Simulation summary

Formula; Symmetry; Theory; Result
Zn(NH3)2Se4; P21; r2SCAN+rVV10; "mean Zn Bader volume 13.1 Å^3; mean N Bader volume 15.4 Å^3; mean H Bader volume 3.7 Å^3; mean Se Bader volume 30.8 Å^3"
K₃ScPu₂S₆ (potassium scandium plutonium sulfide); C2/m, no. 12; r2SCAN+rVV10; E_form -1.99 eV atom⁻¹